Calculated properties

We ran PET-OMat-S+D3(BJ) (machine-learned potential) on ordered W0.25Mo0.75S2 (space group Imm2) and found that its K_0 is 60 GPa.